Compound	Space group	Functional	Remark	Total energy with respect to the Cmcm-ordered phase [meV atom⁻¹]
CuInTlCl<sub>2</sub>Br<sub>2</sub>	I4mm, no. 107	SG4	doubtful: it includes the strain energy of another functional's geometry	-0.634